With G0W0@ωB97X-D3(BJ)//ωB97X-D3(BJ), we obtain for gaseous HNSi (name: iminosilylene) (remark: not checked against measurements) a binding energy of occupied level 4 (counted from the highest, with levels of like energy grouped) of 25.4 eV.